Simulation summary

1. amorphous InGaZnO4 (cooled at 270 K/ps), Ga atom (bonded to 4 O; 3.63 Å from the defect) at interstitial H (charge -1; as a hydroxyl; nearest metals Zn at 2.5 Å, In at 2.5 Å, In at 2.7 Å, Zn at 2.7 Å and Zn at 2.8 Å): LAK on r²SCAN geometries (remark: such values missed their lab check; a learned potential made the glass; the structure isn't a minimum in HSE06; it may ionize in a larger cell; metals trap two of the electrons, and in HSE06 such forms are almost never as stable as charge +1; includes a lasting rearrangement of the glass) quadrupole coupling C_Q of ⁷¹Ga 16.0 MHz